Simulation summary

With transition-state theory on rev-vdW-DF2//r2SCAN+rVV10, we obtain for bis(ethylcyclopentadienyl)ruthenium adsorbed on a full inhibitor layer of pivalic acid (bound by tBuCOOH + OH* → C5H9O2* + H2O; 2.8 per nm²) on non-crystalline SiO2 with 4.1 surface OH groups per square nanometer (1.45 nm² cell, gas at 10 Pa) (remark: not checked against measurements; one patch of a glass that a learned potential made; the slab has a lower form; with estimated vibrations) a log10 of the equilibrium fractional coverage by the intact molecule, ignoring reactions (250 °C) of -9.7.
With transition-state theory on rev-vdW-DF2//r2SCAN+rVV10, we obtain for MoOCl4 adsorbed on a full inhibitor layer of butanal (bound by butanal → C4H7O* + ½ H2; 4.0 per nm²) on clean W(110) surface (1.48 nm² cell, gas at 10 Pa) (remark: not checked against measurements; it binds more strongly between the inhibitors; rates may be too high at low temperature; the adsorbed precursor is ionized, so this holds only at about one per cell; with estimated vibrations) a log10 of the equilibrium fractional coverage by the intact molecule, ignoring reactions (400 °C) of -5.6.
Calculations on bis(ethylcyclopentadienyl)ruthenium adsorbed on 4H-SiC(0001), with one H on each top Si atom (0.98 nm² cell, gas at 10 Pa) with transition-state theory on r2SCAN+rVV10 (remark: not checked against measurements; crowded by its periodic images; on the hexagonally stacked one of this polytype's two terraces) yield a log10 of the equilibrium fractional coverage by the intact molecule, ignoring reactions (250 °C) of -7.8.
With transition-state theory on HSE06-D3(BJ)//r2SCAN+rVV10, we obtain for H2 adsorbed on a full inhibitor layer of CF3COOH (bound by CF3COOH + OH* → C2O2F3* + H2O; 3.6 per nm²) on non-crystalline Al2O3 with 7.2 surface OH groups per square nanometer (1.11 nm² cell, gas at 10 Pa) (remark: r2SCAN+rVV10 missed its lab check on layers' densities and losses; one patch of a glass that a learned potential made; the slab has a lower form) a log10 of the equilibrium fractional coverage by the intact molecule, ignoring reactions (250 °C) of -8.0.
With transition-state theory on rev-vdW-DF2//r2SCAN+rVV10, we obtain for MoCl5 adsorbed on a full inhibitor layer of CF3COOH (bound by CF3COOH + NH2* → C2O2F3* + NH3; 3.4 per nm²) on amorphous Si3N4 with 4.3 NH2 and 4.3 NH per nm² (1.16 nm² cell, gas at 10 Pa) (remark: not checked against measurements; one patch of a glass that a learned potential made; the slab has a lower form; with estimated vibrations) a log10 of the equilibrium fractional coverage by the intact molecule, ignoring reactions (400 °C) of -9.8.
Calculations on H2O adsorbed on a full inhibitor layer of butylphosphonic acid (bound by BuPO3H2 → PC4H10O3* + ½ H2; 5.9 per nm²) on bare Mo(110) (1.54 nm² cell, gas at 10 Pa) with transition-state theory on r2SCAN+rVV10 (remark: this method missed its lab check on layers' densities and losses; includes a rearrangement of the surface) yield a log10 of the equilibrium fractional coverage by the intact molecule, ignoring reactions (250 °C) of -8.1.
With transition-state theory on r2SCAN+rVV10, we obtain for tricarbonyl(trimethylenemethane)ruthenium adsorbed on a full inhibitor layer of butanethiol (bound by BuSH → C4H9S* + H*; 5.1 per nm²), less one molecule per cell, on bare C54-phase TiSi2(001) (1.57 nm² cell, gas at 10 Pa) (remark: not checked against measurements; the slab has a lower form; with estimated vibrations) a log10 of the equilibrium fractional coverage by the intact molecule, ignoring reactions (250 °C) of -8.8.
With transition-state theory on optB88-vdW//r2SCAN+rVV10, we obtain for AlCl3 adsorbed on a full inhibitor layer of aniline (bound by aniline → C6H6N* + ½ H2; 1.9 per nm²) on bare Ru(0001) (1.57 nm² cell, gas at 10 Pa) (remark: not checked against measurements; with estimated vibrations) a log10 of the equilibrium fractional coverage by the intact molecule, ignoring reactions (250 °C) of 0.0.
With transition-state theory on HSE06-D3(BJ)//r2SCAN+rVV10, we obtain for AsH3 adsorbed on Si(100)-(2×1), with one H on each dimer atom (1.18 nm² cell, gas at 10 Pa) (remark: not checked against measurements) a log10 of the equilibrium fractional coverage by the intact molecule, ignoring reactions (250 °C) of -8.0.
With transition-state theory on rev-vdW-DF2//r2SCAN+rVV10, we obtain for MoO2Cl2 adsorbed on a full inhibitor layer of HCOOH (bound by HCOOH → CHO2* + ½ H2; 5.6 per nm²) on bare TiN(100) (1.78 nm² cell, gas at 10 Pa) (remark: not checked against measurements; with estimated vibrations) a log10 of the equilibrium fractional coverage by the intact molecule, ignoring reactions (400 °C) of -9.9.
With transition-state theory on ωB97M-V//r2SCAN+rVV10, we obtain for Hf(NO3)4 adsorbed on amorphous Ta2O5 with 4.7 OH per nm² (1.27 nm² cell, gas at 10 Pa) (remark: not checked against measurements; one patch of a glass that a learned potential made; the slab has a lower form) a log10 of the equilibrium fractional coverage by the intact molecule, ignoring reactions (250 °C) of 0.0.
With transition-state theory on HSE06-D3(BJ)//r2SCAN+rVV10, we obtain for HfCl4 adsorbed on a full inhibitor layer of (dimethylamino)trimethylsilane (bound by SiMe3(NMe2) + H* → SiC3H9* + C2H7N; 2.5 per nm²) on amorphous HfO2 with 6.7 OH per nm² (1.19 nm² cell, gas at 10 Pa) (remark: not checked against measurements; one patch of a glass that a learned potential made; with estimated vibrations) a log10 of the equilibrium fractional coverage by the intact molecule, ignoring reactions (250 °C) of -0.5.
With transition-state theory on rev-vdW-DF2//r2SCAN+rVV10, we obtain for MoO2Cl2 adsorbed on a full inhibitor layer of acetylacetone (enol) (bound by Hacac + OH* → C5H7O2* + H2O; 2.0 per nm²), less one molecule per cell, on non-crystalline TiO2 with 4.1 surface OH groups per square nanometer (1.46 nm² cell, gas at 10 Pa) (remark: not checked against measurements; a better pose may have been missed; one patch of a glass that a learned potential made; with estimated vibrations) a log10 of the equilibrium fractional coverage by the intact molecule, ignoring reactions (400 °C) of -6.4.
Calculations on tetrakis(ethylmethylamido)hafnium adsorbed on a full inhibitor layer of acetylacetone (enol) (bound by Hacac → C5H7O2* + ½ H2; 2.7 per nm²), less one molecule per cell, on clean Cu(111) surface (1.48 nm² cell, gas at 10 Pa) with transition-state theory on r2SCAN+rVV10 (remark: not checked against measurements; with estimated vibrations) yield a log10 of the equilibrium fractional coverage by the intact molecule, ignoring reactions (250 °C) of -6.2.
Calculations on H2 adsorbed on hydroxylated monoclinic ZrO2(-111), with 4.5 bridging OH per nm², carrying the product of MoCl5 → MoCl4* + Cl* (1.33 nm² cell, gas at 10 Pa) with transition-state theory on HSE06-D3(BJ)//r2SCAN+rVV10 (remark: not checked against measurements; the precursor's own reaction is doubtful; the reference surface relaxed to a lower form) yield a log10 of the equilibrium fractional coverage by the intact molecule, ignoring reactions (250 °C) of -7.6.